DFT results

* ordered Ge0.5Si0.5O2 [C2221], -1% uniaxial strain parallel to [001]: DFT-PBEsol cell volume per atom 13 A^3/atom
* MnSbS3 [R-3]: vdW-DF-C09 (remark: doubtful: the gap is so narrow that the bands may be inverted) CBM effective mass 0.78 m₀
* HfZrCN [P4/mmm]: PET-OMAD-S (machine-learned potential) ΔEf -1.5 eV per atom
* TaHf2S4Se2 [P-3m1]: optB88-vdW density of states N(E) averaged over approximately EF ± 0.2 eV 0.285 states/eV per atom
* InScZnO4 [R3m], +1% uniaxial strain parallel to [11-20]: DFT (LDA) cell volume per atom 12 A^3/atom
* CdIn4As4O [R3m]: MACE-MPA-0 (machine-learned potential) cell volume per atom 27 A^3/atom
* ReSTe [F-43m]: DFT-PBEsol (remark: doubtful: the gap is so narrow that the bands may be crossed or inverted) calculated minimum direct band gap 0.711 eV
* NbRu3O8 [Cmmm], at a pressure of 4 GPa: DFT-PBE lattice parameter a 6.645 Å, unit-cell edge length b 6.746 Å, cell parameter along the c axis 5.765 Å, ρ 6.736 g/cm3, nearest-neighbor distance averaged over all atoms 1.957 Å, shortest Ru–neighbor distance in the first coordination shell 1.878 Å
* Na2MnZnSb2 [P-4m2]: DFT-PBE hole eff. mass (directional harmonic avg.) 0.212 m₀, max. atomic spin moment ms 3.801 μ_B
* Sb2Sn2O7 [Fd-3m]: RPBE hole eff. mass (directional harmonic avg.) 2.724 m₀
* PdNiSi [P3m1]: DFT-PBE density of states N(E) averaged over approximately EF ± 0.2 eV 0.418 states/eV per atom, Drude plasma energy ħω_p averaged over directions 5.472 eV, Drude ħω_p (ab-plane component) 5.607 eV, c-axis Drude plasma frequency 5.191 eV, orientation-averaged ρλ product 10.66 10⁻¹⁶ Ω m², ab-plane ρ × λ 10.49 10⁻¹⁶ Ω m²
* NbTiSiGe [Pmmm]: PET-OMAD-S (machine-learned potential) cell volume per atom 15 A^3/atom
* NiMo [P4/mmm]: DFT-PBE (remark: without LO-TO splitting) maximum zone-center phonon frequency (no LO-TO splitting) 234 cm⁻¹
* Cd4Zn2SSe5 [P3m1], biaxially strained by -1.5% in the (0001) plane, cell otherwise fixed: DFT-PBEsol hole eff. mass (directional harmonic avg.) 0.236 m₀, energy difference ΔE with respect to the unstrained lattice 5.207 meV atom⁻¹, ⟨σ∥⟩ (tension positive) -1.979 GPa
* AgAl5 [Pmmn], at a pressure of 1.5 GPa: DFT-PBEsol cell volume per atom 16 A^3/atom
* NaCl-type calcium monotelluride: GW (G0W0@PBE) calculated minimum direct band gap 3.953 eV